LaGa2Al2 (I4/mmm): theory against experiment

### Lattice constant c
| source | value | notes |
|---|---|---|
| measured | 11.16 Å | BaAl4 type, approximate composition, end of homogeneity range |
| GGA-PBE | 11.32 Å | calculated |
| r²SCAN | 11.14 Å | calculated |

### Lattice constant a
| source | value | notes |
|---|---|---|
| measured | 4.276 Å | BaAl4 type, approximate composition, end of homogeneity range |
| r²SCAN | 4.266 Å | calculated |
| GGA-PBE | 4.267 Å | calculated |